- MnTe (space group Fm-3m), (111) plane strained biaxially by +1.5%: RPBE (remark: not the ground state) net spin moment 2.41 μB/atom
- LaLuO3 (space group P3m1), +2.25% shear strain between [0001] and [1-100]: GGA-PBE mean nearest-neighbor separation 2.273 Å, shortest O–X distance (X in the first shell) 2.143 Å, longest O bond length in the first coordination shell 3.142 Å